Si in Fd-3m, Al_Si at a 60-degree perfect dislocation, Burgers vector 1/2⟨110⟩, line along ⟨110⟩, glide plane (111), core structure: glide set, with a 5/7 ring and its core atoms paired along the line, one defect per 15.4 Å of line; DFT (r2SCAN); distance from Al to its nearest atom (in the bulk, charge -1): 2.41 Å; Löwdin charge of Al (in the bulk, charge -1): 0.04 e